The band of the rock of CH3 bonded to C (the 2nd highest in wavenumber of 3 such; 2 modes per cell) at the reacting site after the step N-H* + Hf(NEtMe)4 → N-Hf(NEtMe)3* + HNEtMe on β-Si3N4(0001) with 6.0 NH2 and 6.0 NH per nm² (1.5 nm² cell) was studied in PBEsol (remark: not checked against measurements; the product may have lower forms), where its IR band intensity per simulation cell (electric field along the surface normal) equals 1.9 km/mol.
Within r2SCAN+rVV10, the band of the C-H stretch of CH3 bonded to N (one mode per cell) at the reacting site after the step Hf(NEtMe)4 → Hf(NEtMe)3* + NEtMe* on bare α-quartz SiO2(0001), closed by siloxane bridges (1.4 nm² supercell) (remark: not checked against measurements; the product may have lower forms) is found to have an IR band intensity per simulation cell (electric field along the surface normal) of 12 km/mol.
Within PBEsol, the band of the Si-H stretch of SiH bonded to two Cl and Si (one mode per cell) at the reacting site after the step SiH2Cl2(g) → SiHCl2* + H* (at two neighbouring top atoms (bare Si and bare Si)) on otherwise H-saturated Si(111) surface (1.2 nm² supercell) (remark: not checked against measurements; the product may have lower forms; rough, from few k-points) is found to have an IR band intensity per simulation cell (sum over both field directions parallel to the surface) of 89 km/mol.